Computed values

the CN adsorbate layer on the Si termination of HfSi(210) (axis convention b < c < a) (1.07 nm² cell) was studied in rev-vdW-DF2, where its work function of the adsorbate-covered surface at 0.9 per nm² equals 4.57 eV, its adsorbate Bader charge, averaged over the adlayer, at 0.9 adsorbates/nm² equals -1.53 e, its work function of the adsorbate-covered surface at 1.9 per nm² equals 5.29 eV, its adsorbate Bader charge, averaged over the adlayer, at 1.9 adsorbates/nm² equals -0.96 e, its work function of the adsorbate-covered surface at 3.7 per nm² equals 5.88 eV and its adsorbate Bader charge, averaged over the adlayer, at 3.7 adsorbates/nm² equals -0.92 e.
the C6H6 adlayer on the Si-terminated (10-11) surface of hexagonal MoSi2 (1.78 nm² cell) was studied in rev-vdW-DF2, where its work function of the adsorbate-covered surface at 2.2 per nm² equals 4.70 eV, its adsorbate Bader charge, averaged over the adlayer, at 2.2 adsorbates/nm² equals -0.01 e, its work function of the adsorbate-covered surface at 2.8 per nm² equals 4.68 eV, its adsorbate Bader charge, averaged over the adlayer, at 2.8 adsorbates/nm² equals -0.02 e, its work function of the adsorbate-covered surface at 3.4 per nm² equals 4.61 eV and its adsorbate Bader charge, averaged over the adlayer, at 3.4 adsorbates/nm² equals -0.02 e.
Within r2SCAN+rVV10, Nb grown pseudomorphically on Ti(0001) (2 monolayers) (remark: the slab's magnetism may be an artefact) is found to have a WF of 4.73 eV, a minimum interatomic distance between the first monolayer and substrate Ti of 2.79 Å, a surface-layer spin moment per atom, magnitude, from Hirshfeld analysis of 0.00 μ_B and a surface-layer d-band centre with respect to the Fermi level of 0.89 eV.
Within r2SCAN+rVV10, one gold atom on an unsupported 1T-TiS2 monolayer with two sulfur vacancies, one on each side, at the closest possible distance (where it lands, in a periodic sheet of 46 atoms) is found to have a vacuum level on the atom's side minus Fermi level of 5.52 eV.
Within rev-vdW-DF2, P-covered CoSi2(111) surface with Si termination (atomic P adlayer) (1.12 nm² cell) is found to have a work function of the adsorbate-covered surface at 16.1 per nm² of 4.86 eV and an adsorbate Bader charge, averaged over the adlayer, at 16.1 adsorbates/nm² of -0.17 e.
the N(CH3)2(ads) layer on ZrSi2(021) (Si-term., c < a < b) (0.92 nm² cell) was studied in rev-vdW-DF2, where its work function of the adsorbate-covered surface at 1.1 per nm² equals 4.26 eV, its adsorbate Bader charge, averaged over the adlayer, at 1.1 adsorbates/nm² equals -0.77 e, its work function of the adsorbate-covered surface at 2.2 per nm² equals 3.77 eV, its adsorbate Bader charge, averaged over the adlayer, at 2.2 adsorbates/nm² equals -0.77 e, its work function of the adsorbate-covered surface at 3.3 per nm² equals 3.54 eV and its adsorbate Bader charge, averaged over the adlayer, at 3.3 adsorbates/nm² equals -0.76 e.
Within RPBE on rescaled PBEsol geometries, a free-standing 1.8 nm thick (110) film of CoAl in Pm-3m (9 atomic layers) (remark: this method missed its lab check on elements' work functions) is found to have a work function Φ of 4.73 eV.
an adlayer of MoCp on Mo/N-terminated β-Mo2N(001) (1.08 nm² cell) was studied in rev-vdW-DF2 (remark: a forced packing, past saturation), where its work function of the adsorbate-covered surface at 5.6 per nm² equals 3.96 eV and its adsorbate Bader charge, averaged over the adlayer, at 5.6 adsorbates/nm² equals 0.07 e.
Within r2SCAN meta-GGA, a free-standing 1.69 nm diameter [110] nanowire of Ir in Fm-3m (43 atoms per repeat) (remark: this method missed its lab check on elements' work functions) is found to have a work function Φ of 5.35 eV.
Within RPBE on rescaled r2SCAN geometries, a free-standing [100] NW (diameter 0.79 nm) of Ta in Im-3m, No. 229 (9 atoms per repeat) (remark: this method missed its lab check on elements' work functions) is found to have a work function Φ of 3.82 eV.
Within rev-vdW-DF2, Cl adatom overlayer on Si-terminated WSi2(112) (tetragonal phase) (1.24 nm² cell) (remark: the surface itself rearranges) is found to have a work function of the adsorbate-covered surface at 10.5 per nm² of 5.43 eV and an adsorbate Bader charge, averaged over the adlayer, at 10.5 adsorbates/nm² of -0.69 e.
Within r2SCAN+rVV10, Ir grown pseudomorphically on Al(110) (2 monolayers) (remark: the first layer mixes with or tears the substrate; a form with a torn or sheared substrate is lower) is found to have a WF of 5.17 eV, a minimum interatomic distance between the first monolayer and substrate Al of 2.62 Å, a surface-layer spin moment per atom, magnitude, from Hirshfeld analysis of 0.37 μ_B and a surface-layer d-band centre with respect to the Fermi level of -2.25 eV.
An isolated 0.95 nm thick (111) slab of Ag in Fm-3m, No. 225 (4 atomic layers) was studied in r2SCAN meta-GGA (remark: this method missed its lab check on elements' work functions), where its work function Φ equals 4.46 eV.
Within DFT (PBEsol), a free-standing 0.43 nm thick (10-10) film of Co in P63/mmc (4 atomic layers, both faces Co-terminated and cut 0.71 Å above the next layer) (remark: this method missed its lab check on elements' work functions) is found to have a work function Φ of 4.86 eV.
Within RPBE on rescaled r2SCAN geometries, a free-standing [100] NW (diameter 0.55 nm) of Mo3Si in Pm-3n, No. 223 (8 atoms per repeat, as Mo6Si2) (remark: this method missed its lab check on elements' work functions) is found to have a work function Φ of 4.10 eV.
Mo grown pseudomorphically on Ru(0001) (3 monolayers) was studied in r2SCAN+rVV10, where its WF equals 5.30 eV, its minimum interatomic distance between the first monolayer and substrate Ru equals 2.69 Å, its net Bader charge per atom of the first layer equals 0.23 e, its surface-layer spin moment per atom, magnitude, from Hirshfeld analysis equals 0.00 μ_B and its surface-layer d-band centre with respect to the Fermi level equals -0.01 eV.
Within r2SCAN+rVV10, Nb grown pseudomorphically on Ag(100) (3 monolayers) is found to have a WF of 4.66 eV, a minimum interatomic distance between the first monolayer and substrate Ag of 2.97 Å, a net Bader charge per atom of the first layer of 0.30 e, a surface-layer spin moment per atom, magnitude, from Hirshfeld analysis of 0.00 μ_B and a surface-layer d-band centre with respect to the Fermi level of 0.86 eV.
C adlayer on the Rh(111) surface (1.01 nm² cell) was studied in rev-vdW-DF2, where its work function of the adsorbate-covered surface at 1.0 per nm² equals 5.53 eV, its adsorbate Bader charge, averaged over the adlayer, at 1.0 adsorbates/nm² equals -0.40 e, its work function of the adsorbate-covered surface at 4.0 per nm² equals 5.79 eV, its adsorbate Bader charge, averaged over the adlayer, at 4.0 adsorbates/nm² equals -0.37 e, its work function of the adsorbate-covered surface at 6.0 per nm² equals 5.95 eV and its adsorbate Bader charge, averaged over the adlayer, at 6.0 adsorbates/nm² equals -0.34 e.
Within rev-vdW-DF2, CH adsorbed on Hf/N-terminated HfN(100) (1.03 nm² cell) (remark: the program warned about an electronic state) is found to have a work function of the adsorbate-covered surface at 8.8 per nm² of 3.70 eV, an adsorbate Bader charge, averaged over the adlayer, at 8.8 adsorbates/nm² of -0.55 e, a work function of the adsorbate-covered surface at 9.7 per nm² of 3.74 eV and an adsorbate Bader charge, averaged over the adlayer, at 9.7 adsorbates/nm² of -0.51 e.
Within PBEsol on rescaled r2SCAN geometries, a free-standing 0.67 nm thick (100) film of NbP in I41md (4 atomic layers) (remark: this method missed its lab check on elements' work functions) is found to have a work function Φ of 4.70 eV.
an adlayer of CO on Ru(10-15) (1.35 nm² cell) was studied in rev-vdW-DF2, where its work function of the adsorbate-covered surface at 8.9 per nm² equals 6.73 eV, its adsorbate Bader charge, averaged over the adlayer, at 8.9 adsorbates/nm² equals -0.24 e, its work function of the adsorbate-covered surface at 11.8 per nm² equals 6.85 eV, its adsorbate Bader charge, averaged over the adlayer, at 11.8 adsorbates/nm² equals -0.28 e, its work function of the adsorbate-covered surface at 14.8 per nm² equals 6.68 eV and its adsorbate Bader charge, averaged over the adlayer, at 14.8 adsorbates/nm² equals -0.33 e.
Within r2SCAN+rVV10, Ru grown pseudomorphically on Mg(0001) (1 monolayer) is found to have a WF of 4.77 eV, a minimum interatomic distance between the first monolayer and substrate Mg of 2.69 Å, a surface-layer spin moment per atom, magnitude, from Hirshfeld analysis of 1.75 μ_B and a surface-layer d-band centre with respect to the Fermi level of -0.91 eV.
Within r2SCAN+rVV10, Ru grown pseudomorphically on V(110) (3 monolayers) (remark: the slab's magnetism may be an artefact) is found to have a WF of 5.11 eV, a minimum interatomic distance between the first monolayer and substrate V of 2.53 Å, a net Bader charge per atom of the first layer of -0.42 e, a surface-layer spin moment per atom, magnitude, from Hirshfeld analysis of 0.00 μ_B and a surface-layer d-band centre with respect to the Fermi level of -1.72 eV.
pseudomorphic Os on Al(100) (2 monolayers) was studied in r2SCAN+rVV10, where its WF equals 5.32 eV, its minimum interatomic distance between the first monolayer and substrate Al equals 2.67 Å, its surface-layer spin moment per atom, magnitude, from Hirshfeld analysis equals 0.75 μ_B and its surface-layer d-band centre with respect to the Fermi level equals -1.55 eV.
SiH adlayer on Si-terminated TiSi2 (C54) (111) (1.36 nm² cell) was studied in rev-vdW-DF2, where its work function of the adsorbate-covered surface at 0.7 per nm² equals 4.62 eV and its adsorbate Bader charge, averaged over the adlayer, at 0.7 adsorbates/nm² equals -0.25 e.
An isolated 0.66 nm thick (100) slab of CoSi in P2_13, No. 198 (12 atomic layers, both faces Co/Si-terminated and cut 0.87 Å above the next Co/Si layer, with 5.2 H atoms/nm² adsorbed in an ordered layer on the top face) was studied in r2SCAN meta-GGA (remark: this method missed its lab check on elements' work functions; magnetic here, unlike the bulk, perhaps spuriously), where its work function Φ averaged over both faces equals 4.50 eV.
Within RPBE//r2SCAN+rVV10, aluminum (111) surface, bare before adsorption, with 4.8 × 10¹⁴ N atoms/cm² adsorbed (0.83 nm² cell) (remark: a rebuilt layer, which a real surface needn't reach; r2SCAN+rVV10 missed its lab check on level shifts) is found to have a WF of 3.91 eV and a work function change relative to the unmodified surface of -0.11 eV.
an adlayer of atomic N on Ni(111) (0.85 nm² cell) was studied in rev-vdW-DF2 (remark: the surface itself rearranges; at best metastable in rev-vdW-DF2), where its work function of the adsorbate-covered surface at 14.2 per nm² equals 6.00 eV and its adsorbate Bader charge, averaged over the adlayer, at 14.2 adsorbates/nm² equals -0.87 e.
Within RPBE on rescaled PBEsol geometries, a free-standing [111] NW (diameter 0.93 nm) of Pt in Fm-3m, No. 225 (31 atoms per repeat) (remark: this method missed its lab check on elements' work functions) is found to have a work function Φ of 5.20 eV.
molybdenum (110) surface, bare before adsorption, with 7.2 × 10¹⁴ N atoms/cm² adsorbed (0.84 nm² cell) was studied in r2SCAN+rVV10 (remark: this method missed its lab check on level shifts), where its WF equals 5.16 eV and its work function change relative to the unmodified surface equals 0.50 eV.
Within r2SCAN+rVV10, Ni grown pseudomorphically on Ir(110) (2 monolayers) is found to have a WF of 4.22 eV, a minimum interatomic distance between the first monolayer and substrate Ir of 2.60 Å, a net Bader charge per atom of the first layer of 0.12 e, a surface-layer spin moment per atom, magnitude, from Hirshfeld analysis of 0.91 μ_B and a surface-layer d-band centre with respect to the Fermi level of -1.56 eV.
Within PBEsol on rescaled r2SCAN geometries, a free-standing [100] NW (diameter 0.92 nm) of Cu in Fm-3m, No. 225 (21 atoms per repeat) (remark: this method missed its lab check on elements' work functions) is found to have a work function Φ of 4.33 eV.